Calculations on silicon on the gallium site (Si_{Ga}) in GaCa3O (Pm-3m, #221) (1 in every 7 substituted) with GGA-PBEsol yield a mean density of states in a window of roughly ±0.4 eV centred on EF of 0.534 states/eV per atom.
Calculations on a (101) slab of Al5Co4V (P4/mmm, #123) (5.5-Å-thick slab) with PBEsol+DMFT yield a maximum long-time d-shell magnetic moment in the paramagnetic phase of 0.931 μB, a largest instantaneous d-shell magnetic moment of 2.019 μB and a quasiparticle mass renormalization of 2.421.
With HISS, we obtain for a (11-20) slab of KAsF6 (R-3m, #166) (7.5-Å-thick slab) a calculated direct band gap of 9.644 eV.
With GGA-PBEsol, we obtain for HfTi4C2N3 (C2/m) (remark: without LO-TO splitting) an ω_max(Γ) of 682 cm^-1.
Calculations on a (010) slab of ordered Sn0.5Ge0.5Te (Cm, #8) (10.7-Å-thick slab) with optPBE-vdW yield a conduction band minimum below the vacuum level of 4.30 eV.
Calculations on lead on the silicon site (Pb_{Si}) in V2LaSi2C (P4/mmm, #123) (1 in every 8 substituted) with LDA yield an energy of substitution of 1.92 eV.
Calculations on a neutral selenium vacancy (V_{Se}) (site 6 of 7) in W3TaSSe7 (Cm, #8) (24 atoms per supercell) with vdW-DF-cx (remark: doubtful: the cells may differ in a second way, such as a distortion that only some of them made, so their differences needn't come from the stated change) yield a mean density of states in a window of roughly ±0.4 eV centred on EF of 0.310 states/eV per atom.
With SevenNet-l3i5 (machine-learned potential), we obtain for ScZrNi2 (Fm-3m) a heat of formation of -0.45 eV/atom.
Calculations on a neutral Ni vacancy (site 4 of 4) in RhCoNi4Al6 (Pmm2) (24-atom cell, from the pure elements) with LDA (remark: doubtful: it includes the strain energy of another functional's geometry) yield a ΔEf of 1.16 eV.
With r²SCAN, we obtain for Ta4GaAlC2 (P-6m2) an atomic volume of 14.2 Å³/atom.
With r²SCAN, we obtain for the (010) surface of MgHgS2 (Pna21) (12.2 Å film) a valence band maximum below the vacuum level of 6.32 eV.
Calculations on TiWNiCu (P4mm) with SOGGA yield a maximum local spin moment of 0.000 μB.
Calculations on SnGa2Co2 (P-3m1, #164) with LDA yield a mean density of states in a window of roughly ±0.2 eV centred on EF of 0.729 states/eV per atom.
With r²SCAN, we obtain for gallium on the rhodium site (Ga_{Rh}) in RhTi2 (I4/mmm, #139) (1 in every 9 substituted) an energy of substitution of 1.30 eV.
With GGA-PBEsol, we obtain for LaYO3 (R-3) a modulus of rigidity (Hill average) of 48.07 GPa, an isotropic Young's modulus in the Voigt–Reuss–Hill (VRH) scheme of 127.8 GPa, an elastic constant C11 of 231.7 GPa, an elastic constant C12 of 127.1 GPa, an elastic constant C13 of 84.05 GPa and an elastic constant C33 of 135.6 GPa.
With r2SCAN+rVV10, we obtain for potassium on the lanthanum site (K_{La}) (site 1 of 2) in C-type La2O3 (1 in every 16 substituted) a total magnetic moment per cell of 2 μB and a maximum local spin moment of 0.153 μB.
Calculations on SbNSe (P21/c, #14) with HSE06+D3(BJ) yield a calculated band gap of 1.46 eV.
With rVV10, we obtain for a free-standing 2D crystal of Ge2PtS2Te2 (C2/m, #12) (number of layers: 3) a cleavage energy of 0.46 J/m2.
With GGA-PBEsol, we obtain for SnIrRuMg (F-43m, #216) a mean density of states in a window of roughly ±0.4 eV centred on EF of 0.487 states/eV per atom.
With r2SCAN+SOC, we obtain for a neutral copper vacancy (V_{Cu}) in CuY2Se (R-3m, #166) (28 atoms per supercell) a mean density of states in a window of roughly ±0.4 eV centred on EF of 0.713 states/eV per atom.
With GGA-PBEsol, we obtain for AgNa3Fr4S4 (C2/m, #12) a heat of formation of -0.80 eV/atom.
Calculations on Cd substituting for Ca in CaF2 (Fm-3m) (1 in 16) with HSE12 yield a calculated largest spacing between adjacent energy levels near the Fermi level of 9.052 eV and a calculated highest occupied to lowest unoccupied eigenvalue gap of 9.052 eV. Experimentally, undoped CaF2 (Fm-3m) has a band gap of 11.6 eV.
With r²SCAN, we obtain for a (100) slab of PtCo2W (I-4m2, #119) (5.5-Å-thick slab) a mean density of states in a window of roughly ±0.2 eV centred on EF of 0.797 states/eV per atom, a spin polarisation near the Fermi level of -20.68 % and a maximum local spin moment of 1.959 μB.
Calculations on BaSrIr4CuSb3 (I212121) with r²SCAN yield a theoretical density of 11.03 g/cm^3, an average nearest-neighbor distance of 2.766 Å, a lattice constant a of 6.231 Å, a cell parameter along the b axis of 6.246 Å, a lattice constant c of 22.02 Å and a mean nearest-neighbour (NN) distance of strontium for a coordination number of 16 of 3.446 Å.